Within v2-sregTM, Fe2Sb3 in R-3c is found to have a net magnetization of 0.31 μB per atom.

orthorhombic B4CoNi7 in Cmm2, No. 35 was studied in r2SCAN meta-GGA, where its net magnetization equals 0.14 μB per atom.

monoclinic Cr2S6Ti in C2/m, No. 12 (ε_[010] = -0.75%, uniaxial) was studied in DFT-LDA (remark: doubtful: the run may have ended in a false, metastable or unconverged electronic or spin state), where its net magnetization equals 0.00 μB per atom.

tetragonal Cu8ScSi8U3 in I4mm, No. 107 (+4.5% (001) biaxial strain, out-of-plane dimension fixed) was studied in DFT (PBEsol), where its net magnetization equals 0.33 μB per atom.